crystal, case, functional, remark, soft-mode frequency (E ∥ a) [cm^-1], soft-mode frequency ωs in the b direction [cm^-1], ω_soft (E ∥ c) [cm^-1], proportion of the ionic dielectric response along a arising from the soft phonon, soft-mode fraction of the ionic dielectric constant along b, soft-mode dielectric strength normalised to the sum over all polar phonons (E ∥ c)
perovskite-type CaZrO3, "(001) film at -1% biaxial strain, space group P21/m, pseudocubic axes a ≤ b", LDA, the same calculation in r2SCAN+rVV10 missed its lab check; r2SCAN+rVV10 missed a lab check of how strain shifts anatase's soft mode, 198, 91, 126, 0.15, 0.42, 0.16